gaseous GaF3(py)⁻, doublet, anion of: trifluoro(pyridine)gallium by ωB97X-D3(BJ) => Ga partial atomic charge (Hirshfeld) 0.59 e, Hirshfeld charge on each F atom -0.38 e, Hirshfeld charge on the pyridine ligand -0.45 e, net Hirshfeld spin population at the Ga site 0.02, integrated spin density on each F atom (Hirshfeld partitioning) 0.00, Hirshfeld spin population on the pyridine ligand 0.98